[r2SCAN meta-GGA] amorphous InGaZnO4 with a low mass density of 5.53 g cm⁻³, Zn atom (bonded to 4 O; 2.57 Å from the defect) at interstitial H (charge -1; as a hydroxyl; nearest metals Zn at 2.4 Å, Zn at 2.5 Å, Zn at 2.6 Å, In at 3.3 Å and Ga at 3.4 Å) (remark: not checked against measurements; a learned potential made the glass; it may ionize in a larger cell; metals trap two of the electrons, and in HSE06 such forms are almost never as stable as charge +1; includes a lasting rearrangement of the glass; without the cell's charged background, about 0.2 eV higher per unit of positive charge; with the core hole its sign may differ): Zn 1s XPS binding energy shift (initial-state approximation) referenced to the mean of all Zn sites in the defect-free film = 0.40 eV, defect-induced initial-state shift in the Zn 1s binding energy of the same atom = 0.11 eV
[r²SCAN on HSE06 geometries] low quartz (silicon dioxide), Ge-C pair (Ge_Si–C_Si), charge -1, spin 1/2, about C1 symmetry, nucleus: Si with 4 O at 1.58 to 1.63 Å, 3.25 Å from the atom with the most spin (remark: this charge is never the stable one; the isotropic part lacks core polarization): isotropic HFCC of ²⁹Si = -29.4 MHz, anisotropic part b of the silicon-29 hyperfine interaction (where A∥ = a + 2b) = -1.39 MHz